Computed values

Ta2NbN3 [P-62m], at 2 GPa by DFT-PBEsol -> N(E_F) 0.123 states/eV per atom
Al2IrTa [I-4m2, no. 119], +2.4% uniaxial strain parallel to [110] by revTPSS -> N(E_F) 0.569 states/eV per atom, Fermi velocity averaged over the Fermi surface 3.423 10⁵ m/s
BiF6HgK2 [Fm-3m, no. 225], cell parameters taken from Rb2HgBiF6 by DFT-PBEsol -> N(E_F) 0.325 states/eV per atom
O3PbRu [Pm-3m, no. 221], pressurized to 2.5 GPa by DFT-PBEsol -> N(E_F) 0.615 states/eV per atom, degree of spin polarisation around E_F -1.83 %, largest single-site spin moment (m_max) 0.603 μB
face-centered cubic hafnium by DFT-PBE -> N(E_F) 1.480 states/eV per atom, Fermi velocity averaged over the Fermi surface 4.470 10⁵ m/s
vanadium nitride [P6_3/mmc, no. 194] by DFT-PBE -> N(E_F) 0.555 states/eV per atom, Fermi velocity averaged over the Fermi surface 2.411 10⁵ m/s, total energy with respect to the NaCl-type structure -84.51 meV per atom
C2HfZr [P4/mmm, no. 123] by DFT (r2SCAN) -> N(E_F) 0.118 states/eV per atom, modulus of rigidity (Hill average) 182.3 GPa, Hill-averaged Young's modulus 435.6 GPa, stiffness matrix element C11 477.7 GPa, stiffness matrix element C12 127.0 GPa, stiffness matrix element C13 109.3 GPa
InSc3SeTe5, sheet, on the lattice of BiSc3SeTe5 by DFT-PBEsol (remark: doubtful) -> N(E_F) 0.268 states/eV per atom